Simulation summary

| Compound | Symmetry | System | Method | Remark | Result |
|---|---|---|---|---|---|
| SeO2 | P212121 | - | r2SCAN+rVV10 and r2SCAN | - | electron Frohlich coupling 3.59; electron polaron binding 201 meV; electron polaron mass 4.5 m_e; mean longitudinal polar phonon 54 meV |
| Ag2RuF6 | C2/m | - | r2SCAN and HSE06 | has imaginary modes | static permittivity 6.4 |
| MgCdTe$_2$ (magnesium cadmium telluride) | Pmn2$_1$, No. 31 | - | r2SCAN | - | Frohlich coupling (hole) 0.97; Frohlich coupling (electron) 0.48 |
| Sr$_3$Mn$_2$FeO$_9$ (strontium manganese iron oxide) | P$\bar{3}$m1, No. 164 | - | r2SCAN+U | - | rms displacement along one axis at 298 K (Sr) 0.076 Å; rms displacement along one axis at 298 K (Mn) 0.052 Å; rms displacement along one axis at 298 K (Fe) 0.058 Å; rms displacement along one axis at 298 K (O) 0.083 Å |
| NaErO$_2$ (sodium erbium oxide) | C2/c, No. 15 | calculated at 300 K | r2SCAN | - | lattice thermal conductivity 5.6 W/(m K); isotopically pure lattice thermal conductivity 5.6 W/(m K); lattice thermal conductivity in 100 nm grains 3.6 W/(m K); lattice thermal diffusivity 2.1 mm²/s; isochoric heat capacity 2.65 MJ/(m³ K); heat capacity weighted anharmonic linewidth percent of frequency 2.0 |
| Hf$_3$Ge$_2$ (hafnium germanide) | P4/mbm, No. 127 | - | r2SCAN | - | mean linear thermal expansion (1000 K) 8.4 ppm/K; mean linear thermal expansion (1300 K) 8.4 ppm/K |
| strontium diazenide (SrN$_2$) | I4/mmm, No. 139 | - | r2SCAN | - | vibrational free energy (50 K) 65 meV/atom; vibrational free energy (100 K) 63 meV/atom; vibrational free energy (200 K) 50 meV/atom; vibrational free energy (298 K) 29 meV/atom; vibrational free energy (600 K) -74 meV/atom; vibrational free energy (1000 K) -265 meV/atom |
| Sc6As5S | C2/m | - | r2SCAN | - | plasma energy 3.4 eV; root mean square Fermi speed 0.70 ×10⁶ m/s; coupling weighted logarithmic mean phonon energy 25 meV; coupling weighted root mean square phonon energy 27 meV; lambda times mean square phonon energy 100 meV²; phonon energy below which half of lambda lies 29 meV |